We ran r²SCAN on Fe2Ta3Si (P-3m1) and found that its density is 12.73 g/cm³, its energy above competing phases is 233 meV/atom, its cohesive energy is 6.44 eV/atom and its states at Fermi level is 0.66 per eV per atom.
We ran r²SCAN on V3O4 (Fdd2) and found that its spin polarisation of a current along its best direction is 14 %, its largest altermagnetic splitting is 0.18 eV and its mean altermagnetic splitting is 0.023 eV.
When CoNi3Ge2 (P-3m1) is calculated with r²SCAN, the gain of a spin spiral over the lowest collinear order is 0.0 meV per magnetic atom, the twist of the spin spiral is 0 ° per nm and the angle from collinear of the spiral's nearest spins that turn is 0.00 °.
When C5H4 (I-42m) is calculated with r2SCAN+rVV10, the calculated band gap is 3.99 eV.
When PtCo4Mn3 (Amm2) is calculated with r²SCAN, the energy of formation is -0.14 eV per atom.
When LaCr7V6O18 (R3) is calculated with HSE06, the energy of formation is -2.46 eV per atom.
When CuCaO2 (I4_1/amd) is calculated with r2SCAN+U, the calculated band gap is 1.55 eV. Measurements on CuCaO2 (P4/mmm) find a band gap of 1.5 eV.
We ran r²SCAN on Re3ThO3 (Cmme) and found that its energy of formation is -1.92 eV per atom.